According to HSE06, Al on Si's site next to interstitial C in diamond cubic Si in Fd-3m (charge 0, spin 1/2, about C2v symmetry, nucleus: Si with 4 Si at 2.36 to 2.37 Å, 4.95 Å from the atom with the most spin, mean of 4 alike) (remark: the isotropic part lacks core polarization) has a ²⁹Si principal hyperfine coupling constant (smallest in magnitude) of -4.17 MHz, a ²⁹Si A-tensor principal component of second-largest magnitude of -4.35 MHz and a silicon-29 hyperfine interaction along the principal axis of strongest coupling of -4.88 MHz.